Computed values

compound  case  method  remark  result
a-Al2O3 (7.2 OH/nm²)  reaction O-H* + SiMe(NMe2)3 → O-SiMe(NMe2)2* + HNMe2 (SiMe(NMe2)3 = tris(dimethylamino)(methyl)silane), slab cell with a surface area of 1.11 nm²  rev-vdW-DF2//r²SCAN+rVV10  r2SCAN+rVV10 missed its lab check on barriers; a higher saddle may lie on the way; one patch of a glass that a learned potential made; the slab has a lower form  activation barrier from the adsorbed state 0.69 eV; E_TS relative to the separated reactants -0.31 eV
dimer-reconstructed Si(100)-(2×1) surface with each dimer atom capped by one F  etch step (*Ge)SiF3 + F(g) → *Ge• + SiF4(g) (F• breaking the last Si-Ge back bond, from the Si side; once the site has reacted with 2 F2; Ge in place of three of the site's Si neighbours), A = 1.18 nm² per surface cell  r²SCAN+rVV10  this method missed its lab check on barriers; no saddle was found; semilocal DFT tends to lower or remove radicals' barriers  ΔE‡ relative to the initial state 0.00 eV; overall energy barrier, desorption included (largest energy rise from any state to any later state) 0.53 eV
a-Si3N4 with an areal density of 4.3 per nm² for NH2 and 4.3 per nm² for NH  reaction Mo(MeCp)(CO)2(NO) → Mo(MeCp)(CO)(NO)* + CO (Mo(MeCp)(CO)2(NO) = dicarbonyl(methylcyclopentadienyl)(nitrosyl)molybdenum), slab cell with a surface area of 1.16 nm²  optB88-vdW//r²SCAN+rVV10  r2SCAN+rVV10 missed its lab check on barriers; its edge-sharing tetrahedra may be unusually reactive; one patch of a glass that a learned potential made; the slab has a lower form  activation barrier from the adsorbed state 1.26 eV; E_TS relative to the separated reactants 0.27 eV
clean (110) surface of molybdenum  reaction [C6H5O]* + MoCl5 → Cl* + [C6H5O]MoCl4* at a full inhibitor layer of phenol (bound by phenol → C6H5O* + ½ H2; 2.6 per nm²), slab cell with a surface area of 1.54 nm²  optB88-vdW//r²SCAN+rVV10  not checked against measurements; the adsorbed precursor is ionized, so this holds only at about one per cell  activation barrier from the adsorbed state 0.91 eV